{"formula": "amorphous SiBCN network in which 8% of the atoms are hydrogen (simulation cell Si28B24N54C8H10)", "case": "reaction B-N + H2O → B-OH + H-N of one molecule with one B-N bond, at one 1.44 Å bond picked for a low product, with the attacked B bonded to 2 N and 1 C, and the leaving N to 1 H and 2 B at angles of 104° and 114° to the bond, before the molecule comes", "xc": "r2SCAN+rVV10", "remark": "the glass is a bond-switching model", "Bader atomic charge Q of the attacked boron centre [e]": 2.16, "net Bader charge on the departing N [e]": -2.00}